At the r²SCAN level, InGaTeSe in Ima2 (+1% uniaxial strain along [100]) shows an energy relative to the unstrained cell of 0.551 meV/atom and a uniaxial stress, positive in tension of 0.626 GPa.

At the PBEsol level, NaCdSb in Pnma (-2.4% biaxial strain in the (100) plane) shows an energy relative to the unstrained cell of 8.558 meV/atom and a mean in-plane stress, positive in tension of -2.283 GPa.

According to PET-OMat-S+D3(BJ) (machine-learned potential), anatase-type ZrO<sub>2</sub> in I4<sub>1</sub>/amd (-1.5% uniaxial strain along [001]) has an energy relative to the unstrained cell of 1.406 meV/atom and a uniaxial stress, positive in tension of -2.067 GPa.

At the GFN1-xTB (tight binding) level, Al<sub>2</sub>AsP in P-4m2 (-1.5% uniaxial strain along [110], other dimensions held) shows an energy relative to the unstrained cell of 1.490 meV/atom and a uniaxial stress, positive in tension of -1.499 GPa.

According to PBEsol, inverse perovskite Ba<sub>3</sub>PbO (-1.6% biaxial strain in the (001) plane) has an energy relative to the unstrained cell of 4.739 meV/atom and a mean in-plane stress, positive in tension of -1.499 GPa.

According to EAM (force field), Ti<sub>2</sub>TaAl<sub>3</sub> in Pmmm (+1% biaxial strain in the (100) plane) (remark: doubtful: it relaxed to a cell whose proportions differ from the given one's by over 8%) has an energy relative to the unstrained cell of 1.807 meV/atom and a mean in-plane stress, positive in tension of 1.604 GPa.

At the PBEsol level, BaSrTi<sub>2</sub>O<sub>6</sub> in P4mm (-0.8% uniaxial strain along [110]) shows an energy relative to the unstrained cell of 0.803 meV/atom and a uniaxial stress, positive in tension of -2.356 GPa.

According to MACE-MPA-0 (machine-learned potential), Ru<sub>6</sub>PdNiSi<sub>4</sub> in Pm (-2.25% biaxial strain in the (001) plane, other dimensions held) has an energy relative to the unstrained cell of 25.47 meV/atom and a mean in-plane stress, positive in tension of -15.26 GPa.

According to MACE-MPA-0 (machine-learned potential), LaRu<sub>3</sub>As<sub>2</sub> in P6/mmm (+1.6% biaxial strain in the (0001) plane) has an energy relative to the unstrained cell of 7.151 meV/atom and a mean in-plane stress, positive in tension of 3.933 GPa.

At the PBE level, KBiHf<sub>2</sub>O<sub>6</sub> in Pmm2 (+3% uniaxial strain along [010], other dimensions held) shows an energy relative to the unstrained cell of 8.493 meV/atom and a uniaxial stress, positive in tension of 6.292 GPa.

At the PBEsol level, PdSeS in P2<sub>1</sub>/c (+1.5% shear strain between [010] and [100]) shows an energy relative to the unstrained cell of 0.069 meV/atom and a shear stress of 0.074 GPa.

At the SevenNet-l3i5 (machine-learned potential) level, tetragonal BaTiO3 in P4mm (+1.6% uniaxial strain along [001], other dimensions held) shows an energy relative to the unstrained cell of 0.970 meV/atom and a uniaxial stress, positive in tension of 1.390 GPa.